DFT results

1. LiCo<sub>2</sub>O<sub>4</sub> (Imma, no. 74): r2SCAN+U crystallographic density D<sub>x</sub> 4.95 g/cm^3, energy relative to competing phases 9 meV atom⁻¹
2. MgIn<sub>3</sub>As<sub>3</sub>Te (R3m, no. 160): r2SCAN+rVV10 G 23 GPa, elastic modulus 61 GPa
3. BaCa<sub>2</sub>Cl<sub>6</sub> (P-31m, no. 162): hybrid DFT (HSE06) calculated band gap E<sub>g</sub> 7.00 eV
4. ScIrAl<sub>4</sub>GeSi (R3m, no. 160): DFT (r2SCAN) mean atomic volume 18.2 Å^3/atom